First-principles data

| Crystal | Space group | System | Method | Remark | Result |
|---|---|---|---|---|---|
| tetragonal IrCu | P4/mmm | cell parameters taken from NiCu | WC | - | electronic DOS in a window of about ±0.2 eV centered on the Fermi energy 1.115 states/eV per atom; mean carrier speed at the Fermi energy 4.488 10⁵ m/s |
| trigonal ordered Sn0.5Ge0.5Se2 | P-3m1 | +1.2% uniaxial strain parallel to [0001] | LDA | - | electronic DOS in a window of about ±0.2 eV centered on the Fermi energy 0.209 states/eV per atom; energy difference ΔE with respect to the unstrained lattice 0.191 meV per atom; uniaxial stress (tension positive) 0.240 GPa |
| Zr2AgC | P63/mmc | - | LDA | - | electronic DOS in a window of about ±0.2 eV centered on the Fermi energy 0.847 states/eV per atom |
| cubic Cs2PdCuF6 | Fm-3m | - | LDA | - | electronic DOS in a window of about ±0.2 eV centered on the Fermi energy 0.375 states/eV per atom |
| hexagonal niobium diboride | - | - | rev-vdW-DF2 | - | electronic DOS in a window of about ±0.2 eV centered on the Fermi energy 0.349 states/eV per atom; mean carrier speed at the Fermi energy 8.174 10⁵ m/s |
| dhcp Al | P63/mmc | - | PBEsol | - | electronic DOS in a window of about ±0.2 eV centered on the Fermi energy 0.407 states/eV per atom; mean carrier speed at the Fermi energy 12.66 10⁵ m/s |
| cubic MoFe2Al | Fm-3m | - | r2SCAN | not the ground state; doubtful: the cell isn't fully relaxed | electronic DOS in a window of about ±0.2 eV centered on the Fermi energy 1.080 states/eV per atom; mean carrier speed at the Fermi energy 2.475 10⁵ m/s; spin polarisation near the Fermi level -19.59 %; c11 -16.44 GPa; c12 -42.48 GPa; c44 127.6 GPa |
| trigonal VMo2S3Se3 | P3m1 | cell parameters taken from NbMo2S3Se3 | LDA | - | electronic DOS in a window of about ±0.2 eV centered on the Fermi energy 0.321 states/eV per atom; spin polarisation near the Fermi level -19.59 %; largest on-site spin moment 0.406 μ_B |
| hexagonal CaY6Au | P-6m2 | - | PBE | - | electronic DOS in a window of about ±0.2 eV centered on the Fermi energy 1.886 states/eV per atom |
| rhombohedral Pb5As | R32 | cell parameters taken from Pb5Sb | PBE | - | electronic DOS in a window of about ±0.2 eV centered on the Fermi energy 0.585 states/eV per atom |
| Zr4C3N | R-3m | - | PBEsol | - | electronic DOS in a window of about ±0.2 eV centered on the Fermi energy 0.168 states/eV per atom |
| rhombohedral CoPSe3 | R-3 | pressurized to 8 GPa | r2SCAN | - | electronic DOS in a window of about ±0.2 eV centered on the Fermi energy 0.395 states/eV per atom |